First-principles data

ωB97X-D3(BJ) run on gaseous V(SMe)4⁻, triplet, anion of: tetrakis(methanethiolato)vanadium finished: vibrational zero-point energy = 4.237 eV
HISS run on monoclinic HfO2 in P21/c, monoclinic, pair made of an aluminum-for-hafnium substitution and an aluminum-for-hafnium substitution, total magnetization (μB): 1 for q = +1, 0 for q = 0 (remark: the same atoms are lower as another defect; the host also self-traps holes; such barriers missed their lab check, and real ones can be far lower) finished: ΔE_b for hole capture, q = 0 (classical, from potential energy curves along the configuration coordinate) = 0.00 eV, Marcus hole-capture barrier, q = 0 = 0.01 eV